First-principles data

## a-InGaZnO$_4$, In atom (bonded to 5 O; 3.81 Å from the defect) at an O vacancy (charge +2; the missing O was bonded to 1 Ga and 2 Zn; nearest metals Zn at 2.0 Å, Zn at 2.0 Å, Ga at 2.6 Å, Ga at 2.9 Å and In at 3.7 Å)
HSE06 on r2SCAN geometries results
remark: such values missed their lab check, which had only other elements; a learned potential made the glass; includes a lasting rearrangement of the glass; the sign means little, as η is near 1
¹¹⁵In quadrupolar coupling constant C_Q: 249 MHz